DFT results

The reaction Ru(dmbd)(CO)3 → RuC9H10O3* (in which its C bonds to the surface's O; Ru(dmbd)(CO)3 = tricarbonyl(2,3-dimethylbutadiene)ruthenium) on amorphous InGaZnO4 with 6.9 OH per nm² (1.16 nm² cell) was studied in r2SCAN+rVV10 (remark: one patch of a glass that a learned potential made; the slab has a lower form), where its product-state length of the newly formed C–O bond equals 1.35 Å. The reaction InMe3 → InMe2* + Me* (InMe3 = trimethylindium) at a full inhibitor layer of aniline (bound by aniline → C6H6N* + ½ H2; 4.5 per nm²) on bare TiN(100) (1.78 nm² cell) was studied in r2SCAN+rVV10 (remark: not checked against measurements), where its energy of the adsorbed products relative to the separated reactants equals 1.51 eV. The reaction O-[C3H9Si]* + TiI4 → O-TiI3* + [C3H9Si]I at a full inhibitor layer of (dimethylamino)trimethylsilane (bound by SiMe3(NMe2) + H* → SiC3H9* + C2H7N; 2.8 per nm²), less one molecule per cell, on a-SiO2 with an OH site density of 4.1 sites/nm² (10 Pa gas pressure, 1.45 nm² cell) was studied in transition-state theory on optB88-vdW//r2SCAN+rVV10 (remark: not checked against measurements; one patch of a glass that a learned potential made; the slab has a lower form; with estimated vibrations), where its decadic logarithm of the rate coefficient in s⁻¹ for reaction out of the adsorbed state at 400 °C equals -2.9. Within transition-state theory on rev-vdW-DF2//r2SCAN+rVV10, bis(cyclopentadienyl)nickel adsorbed on a full inhibitor layer of aniline (bound by aniline → C6H6N* + ½ H2; 5.4 per nm²), less one molecule per cell, on bare copper(111) (10 Pa gas pressure, 1.48 nm² cell) (remark: not checked against measurements; with estimated vibrations) is found to have a log10 θ_mol,eq (fractional, non-reactive) at 250 °C of -8.6. The reaction MoCl5 → MoCl5* (between the inhibitors) at a full inhibitor layer of pinacolborane (bound by HBpin → BC6H12O2* + ½ H2; 2.7 per nm²) on bare tungsten(110) (simulation cell cross-section 1.48 nm²) was studied in r2SCAN+rVV10 (remark: not checked against measurements; the adsorbed precursor is ionized, so this holds only at about one per cell; the inhibitors move aside, over an unknown barrier; the top may be a constrained point on the way into the layer), where its ETS − EIS, with the adsorbed state as initial state (IS) equals 1.07 eV. The reaction [C6H4FN]H* + Hf(NMe2)4 → [C6H4FN]Hf(NMe2)3* + HNMe2 (Hf(NMe2)4 = tetrakis(dimethylamido)hafnium) at a full inhibitor layer of FC6H4NH2 (bound by FC6H4NH2 + OH* → C6H5NF* + H2O; 3.3 per nm²), less one molecule per cell, on amorphous HfO2 with 6.7 OH per nm² (1.19 nm² cell, gas at 10 Pa) was studied in transition-state theory on optB88-vdW//r2SCAN+rVV10 (remark: not checked against measurements; one patch of a glass that a learned potential made; other bonds change too; with estimated vibrations), where its log10 of the net turnover frequency in s⁻¹ at 150 °C, neglecting competing reactions equals -1.6, its log10 of the net turnover frequency in s⁻¹ at 250 °C, neglecting competing reactions equals -1.9 and its log10 of the net turnover frequency in s⁻¹ at 350 °C, neglecting competing reactions equals -2.5. Within r2SCAN+rVV10, the reaction Ru(tmm)(CO)3 → Ru(tmm)(CO)2* + CO* (Ru(tmm)(CO)3 = tricarbonyl(trimethylenemethane)ruthenium) at a full inhibitor layer of (dimethylamino)trimethylsilane (bound by SiMe3(NMe2) → SiC4H12N* + CH3*; 1.1 per nm²) on W-terminated WC(0001), bare (simulation cell cross-section 0.88 nm²) is found to have a d(Ru–C) of the reacting pair at the TS of 2.63 Å, a d(Ru–W) of the reacting pair at the TS of 2.72 Å and a d(C–W) of the reacting pair at the TS of 2.01 Å. Within transition-state theory on ωB97M-V//r2SCAN+rVV10, the reaction Ru(tmm)(CO)3 → Ru(tmm)(CO)2* + CO (Ru(tmm)(CO)3 = tricarbonyl(trimethylenemethane)ruthenium) on Si0.5Ge0.5(100) with OH on the Si end and H on the Ge end of each dimer, placed on alternate sides of the row (10 Pa gas pressure, 1.22 nm² cell) (remark: r2SCAN+rVV10 missed its lab check on sticking probabilities; one random arrangement of the alloy; with estimated vibrations) is found to have a decadic logarithm of the rate coefficient in s⁻¹ for reaction out of the adsorbed state at 250 °C of -2.8. Within r2SCAN+rVV10, the reaction Ru(PhEt)(Et-chd) → Ru(PhEt)* + Et-chd (Ru(PhEt)(Et-chd) = (1-ethyl-1,4-cyclohexadiene)(ethylbenzene)ruthenium) on amorphous Al2O3 with 7.2 F per nm² (1.11 nm² cell) (remark: one patch of a glass that a learned potential made; the slab has a lower form) is found to have a product-state length of the newly formed Ru–O bond of 2.32 Å. The reaction C4H11O3Si* + H2O → Si(nBu)(OH)3 + OH* at a full inhibitor layer of butyltrihydroxysilane (bound by Si(nBu)(OH)3 → SiC4H11O3* + ½ H2; 5.1 per nm²) on bare ruthenium(0001) (simulation cell cross-section 1.57 nm²) was studied in RPBE//r2SCAN+rVV10 (remark: r2SCAN+rVV10 missed its lab check on layers' densities and losses; a lower path may exist), where its transition-state level, with the zero of energy at the separated reactants equals 1.50 eV. Within transition-state theory on optB88-vdW//r2SCAN+rVV10, tetrakis(dimethylamido)hafnium adsorbed on a full inhibitor layer of ethanol (bound by EtOH → C2H5O* + H*; 5.1 per nm²) on clean (001) surface of C54-type TiSi2 (simulation cell cross-section 1.57 nm²) (remark: not checked against measurements; the slab has a lower form; with estimated vibrations) is found to have a log10 of the first-order rate constant for molecular desorption in s⁻¹ at 150 °C of 11.2 and a log10 of the first-order rate constant for molecular desorption in s⁻¹ at 250 °C of 12.7. Within transition-state theory on r2SCAN+rVV10 (no better than guessing on published processes), the initial uptake of bis(ethylcyclopentadienyl)ruthenium with no inhibitor on bare Ru(0001) vs. amorphous Al2O3 at an F density of 7.2 nm⁻² (precursor pressure of 10 Pa) (remark: this method missed its lab check on sticking probabilities; first steps on ideal surfaces, not a film's selectivity; one patch of a glass that a learned potential made; the limits are for a further step that takes 1 s or no time; the slab has a lower form; this approach missed its lab check on selectivity; uptake on Ru(0001) may be too high; uptake on fluorinated Al2O3 may be too low) is found to have a lower limit of the decimal logarithm of the uptake rate on Ru(0001) relative to that on fluorine-treated Al2O3 at 150 °C of 0.0, a lower limit of the decimal logarithm of the uptake rate on Ru(0001) relative to that on fluorine-treated Al2O3 at 250 °C of 28.0, a lower limit of the decimal logarithm of the uptake rate on Ru(0001) relative to that on fluorine-treated Al2O3 at 350 °C of 24.3, an upper limit of log10 of the uptake rate on Ru(0001) over that on fluorinated Al2O3 at 150 °C of 41.1, an upper limit of log10 of the uptake rate on Ru(0001) over that on fluorinated Al2O3 at 250 °C of 36.7 and an upper limit of log10 of the uptake rate on Ru(0001) over that on fluorinated Al2O3 at 350 °C of 33.7. The reaction Ru(tmm)(CO)3 → Ru(tmm)(CO)2* + CO (Ru(tmm)(CO)3 = tricarbonyl(trimethylenemethane)ruthenium) at a full inhibitor layer of (dimethylamino)trimethylsilane (bound by SiMe3(NMe2) + H* → SiC3H9* + C2H7N; 2.3 per nm²) on hydroxylated rutile SnO2(110), with 4.7 terminal OH and 4.7 bridging OH per nm² (1.29 nm² cell) was studied in optB88-vdW//r2SCAN+rVV10 (remark: not checked against measurements; from a constrained structure, not a true saddle; sensitive to the slab's thickness), where its transition-state level, with the zero of energy at the separated reactants equals 3.74 eV, its ETS − EIS, with the adsorbed state as initial state (IS) equals 4.26 eV and its ΔETS, inhibited minus uninhibited surface, each at its best site equals 2.86 eV. Within transition-state theory on optB88-vdW//r2SCAN+rVV10, the reaction O-H* + MoO2Cl2 → O-MoO2Cl* + HCl at a full inhibitor layer of butylphosphonic acid (bound by BuPO3H2 → PC4H10O3* + H*; 2.8 per nm²) on wurtzite CoO(0001) with 5.7 bridging OH per nm² (a model of cobalt's native oxide) (1.40 nm² cell, gas at 10 Pa) (remark: not checked against measurements; an unconfirmed saddle; its electronic state is in doubt; other bonds change too; this method nearly closes the oxide's gap; with estimated vibrations) is found to have a log10 of the backward rate constant (s⁻¹) at 400 °C of 8.5. Within transition-state theory on HSE06-D3(BJ)//r2SCAN+rVV10, the reaction [C6H6N]* + MoCl5 → Cl* + [C6H6N]MoCl4 at a full inhibitor layer of aniline (bound by aniline + OH* → C6H6N* + H2O; 3.3 per nm²) on hydroxylated h-La2O3(0001) with 10.0 OH nm⁻² (10 Pa gas pressure, 1.20 nm² cell) (remark: not checked against measurements; from a constrained structure, not a true saddle; the adsorbed precursor is ionized, so this holds only at about one per cell; the constraint may raise the top; the slab has a lower form; the surface has many forms, and lower ones may exist; with estimated vibrations) is found to have an Arrhenius activation energy of the reaction from the adsorbed state at 400 °C of 0.49 eV and a decadic logarithm of the rate coefficient in s⁻¹ for reaction out of the adsorbed state at 400 °C of 7.5. HfCl4 adsorbed on a full inhibitor layer of butanethiol (bound by BuSH + OH* → C4H9S* + H2O; 3.8 per nm²) on disordered RuO2 layer on Ru(0001), with 3.8 OH per nm² (a model of ruthenium's native oxide) (1.57 nm² cell) was studied in transition-state theory on r2SCAN+rVV10 (remark: not checked against measurements; one patch of a glass that a learned potential made; with estimated vibrations), where its molecular desorption activation energy from the local Arrhenius slope at 250 °C equals 1.33 eV, its log10 of the prefactor of molecular desorption in s⁻¹ at 250 °C equals 18.7, its log10 of the first-order rate constant for molecular desorption in s⁻¹ at 150 °C equals 2.9, its log10 of the first-order rate constant for molecular desorption in s⁻¹ at 250 °C equals 5.9 and its log10 of the first-order rate constant for molecular desorption in s⁻¹ at 350 °C equals 8.0. Within transition-state theory on HSE06-D3(BJ)//r2SCAN+rVV10, the reaction Ru(C5H5)* + H2 → RuH(C5H5)* + H* (with that H on an atom that held the fragment) on amorphous WO3 with 4.1 OH per nm² (a model of tungsten's native oxide), carrying the product of O-H* + RuCp2 → O-Ru(C5H5)* + CpH (10 Pa gas pressure, 1.46 nm² cell) (remark: not checked against measurements; one patch of a glass that a learned potential made; the path was followed in a higher electronic state; the precursor's own reaction is doubtful; the product can fall back, so it assumes a further step that takes 1 s) is found to have a log10 of the net turnover frequency in s⁻¹ at 150 °C, neglecting competing reactions of -21.5, a log10 of the net turnover frequency in s⁻¹ at 250 °C, neglecting competing reactions of -19.4, a log10 of the net turnover frequency in s⁻¹ at 350 °C, neglecting competing reactions of -18.0 and a log10 of the net turnover frequency in s⁻¹ at 450 °C, neglecting competing reactions of -16.9. The reaction Ru(EtCp)2 → Ru(EtCp)* + EtCp* (Ru(EtCp)2 = bis(ethylcyclopentadienyl)ruthenium) on bare tantalum(110) (simulation cell cross-section 1.23 nm²) was studied in optB88-vdW//r2SCAN+rVV10 (remark: r2SCAN+rVV10 missed its lab check on barriers; a higher saddle may lie on the way), where its transition-state level, with the zero of energy at the separated reactants equals -3.20 eV. Bis(cyclopentadienyl)ruthenium adsorbed on (110) face of molybdenum with a half monolayer of atomic oxygen adsorbed in threefold hollow positions (2×1 periodicity) (10 Pa gas pressure, 1.12 nm² cell) was studied in transition-state theory on rev-vdW-DF2//r2SCAN+rVV10 (remark: not checked against measurements), where its log10 θ_mol,eq (fractional, non-reactive) at 250 °C equals -6.6. The initial uptake of B2H6 with no inhibitor on clean Si(100)-p(2×2) with buckled dimers vs. amorphous HfO2 with 6.7 OH/nm² (precursor pressure of 10 Pa) was studied in transition-state theory on HSE06-D3(BJ)//r2SCAN+rVV10 (no better than guessing on published processes) (remark: r2SCAN+rVV10 missed its lab check on sticking probabilities; first steps on ideal surfaces, not a film's selectivity; one patch of a glass that a learned potential made; the limits are for a further step that takes 1 s or no time; this approach missed its lab check on selectivity; uptake on HfO2 may be too low; uptake on bare Si may be too low), where its lower-limit uptake-rate ratio of bare silicon to HfO2 at 400 °C (log10 scale) equals 3.8, its lower-limit uptake-rate ratio of bare silicon to HfO2 at 500 °C (log10 scale) equals 1.8, its lower-limit uptake-rate ratio of bare silicon to HfO2 at 600 °C (log10 scale) equals 0.3, its upper limit of the log10 uptake rate ratio, bare Si vs. HfO2, at 400 °C equals 5.2, its upper limit of the log10 uptake rate ratio, bare Si vs. HfO2, at 500 °C equals 4.7 and its upper limit of the log10 uptake rate ratio, bare Si vs. HfO2, at 600 °C equals 4.2. Within r2SCAN+rVV10, the reaction Hf(NMe2)4 → Hf(NMe2)3* + NMe2* (Hf(NMe2)4 = tetrakis(dimethylamido)hafnium) at a full inhibitor layer of aniline (bound by aniline → C6H6N* + ½ H2; 3.0 per nm²) on bare rhodium(111) (simulation cell cross-section 0.99 nm²) (remark: an unconfirmed saddle; r2SCAN+rVV10's magnetism here may be an artefact; the inhibitors move aside, over an unknown barrier) is found to have a Bader charge of the reacting Hf atom at the transition state of 2.42 e and a Bader charge of the reacting N atom at the transition state of -1.01 e. The reaction [C2H4S2]H* + Ru(EtCp)2 → [C2H4S2]Ru(EtCp)* + EtCpH (Ru(EtCp)2 = bis(ethylcyclopentadienyl)ruthenium) at a full inhibitor layer of 1,2-ethanedithiol (bound by ethanedithiol + NH2* → C2H5S2* + NH3; 3.4 per nm²) on amorphous Si3N4 surface with 4.3 NH2 nm⁻² and 4.3 NH nm⁻² (simulation cell cross-section 1.16 nm²) was studied in rev-vdW-DF2//r2SCAN+rVV10 (remark: not checked against measurements; crowded by its periodic images; its edge-sharing tetrahedra may be unusually reactive; one patch of a glass that a learned potential made; the reference layer relaxed to a lower form; the slab has a lower form), where its ETS − EIS, with the adsorbed state as initial state (IS) equals 1.64 eV.